DFT results

Calculations on Sn2PbCd2S5 (C2/m) with PET-MAD-S 1.6+D3(BJ) (machine-learned potential) (remark: doubtful: the cell and its end members may not have kept one structure) yield a formation energy referenced to the C2/m phases of Pb3Cd2S5 and Sn3Cd2S5 of 0.580 meV atom⁻¹.
With DFT-PBEsol, we obtain for monoclinic Cd2Pb2SnS5 (Cm, no. 8) (remark: doubtful: the cell and its end members may not have kept one structure) a formation energy referenced to the C2/m phases of Pb3Cd2S5 and Sn3Cd2S5 of 0.178 meV atom⁻¹.